Computed values

According to PET-OMAD-S (machine-learned potential), GaIn3P6Sc2 (space group C222) has a θ_D from elastic constants of 253.6 K.

At the PBEsol level, indium(I) sulfide (In2S) (space group P21/m) shows a θ_D from elastic constants of 215.8 K.

According to MACE-MPA-0 (machine-learned potential), NiPd3Ti4 (space group Cm) (remark: doubtful) has a θ_D from elastic constants of 275.6 K.

At the PBEsol level, SrY3In2 (space group Pmc21) shows a θ_D from elastic constants of 230.9 K.

According to PBEsol, B3TaTi (space group Cmcm) has a θ_D from elastic constants of 799.4 K.

At the SevenNet-l3i5 (machine-learned potential) level, Pd4Hg3 (space group Immm) shows a θ_D from elastic constants of 177.6 K.

According to r2SCAN, CGe3Sn2 (space group Cm) has a θ_D from elastic constants of 325.6 K.

According to MACE-MPA-0 (machine-learned potential), BiO3Y (space group Pna21) has a θ_D from elastic constants of 318.0 K.

At the PBEsol level, AuLaPd2 (space group Pmma) shows a θ_D from elastic constants of 211.9 K.

According to PBEsol, Ba2In4IrPd (space group Amm2) has a θ_D from elastic constants of 194.3 K.

According to HSE06, BrI3K2Te (space group Fmm2) has a θ_D from elastic constants of 96.30 K.

At the r2SCAN level, Ag2MnS4Si (space group I-42m) shows a θ_D from elastic constants of 247.4 K.

According to PBEsol, CaRuGa2 (space group Pnma) has a θ_D from elastic constants of 295.4 K.

According to PBEsol, MgN6Ti5 (space group C2/m) has a θ_D from elastic constants of 972.7 K.

According to PBEsol, Mo4TaW2 (space group Cm) has a θ_D from elastic constants of 405.1 K.

According to PBEsol, Pt5Sn (space group C2/m) has a θ_D from elastic constants of 224.6 K.

According to PET-OMat-S (machine-learned potential), SrCaRuCuZn6 (space group Cm) has a θ_D from elastic constants of 205.3 K.

At the r2SCAN level, FeLa2RuSi4 (space group Amm2) shows a θ_D from elastic constants of 436.0 K.

According to HSE06, BiGeTe2Y4 (space group P2/m) has a θ_D from elastic constants of 267.2 K.

At the PBEsol level, Ir2ScTiV (space group I-4m2) (remark: doubtful: it relaxed to a cell whose proportions differ from the given one's by over 8%) shows a θ_D from elastic constants of 266.0 K.

According to MACE-MPA-0 (machine-learned potential), Ag3Al2B2NaS8 (space group C2) has a θ_D from elastic constants of 307.4 K.

At the PBEsol level, CrMo8W2 (space group C2/m) shows a θ_D from elastic constants of 440.5 K.

According to r2SCAN, Pd2Ta (space group Fmmm) has a θ_D from elastic constants of 282.7 K.

According to PBEsol, IrPdZnSn (space group I-4m2) has a θ_D from elastic constants of 258.9 K.